Formula & Space group & Case & Theory & E_f [eV atom⁻¹] \\
\hline
NaLiAl2O4 & R-3m & 2 + 2 superlattice & r2SCAN meta-GGA & -2.94 \\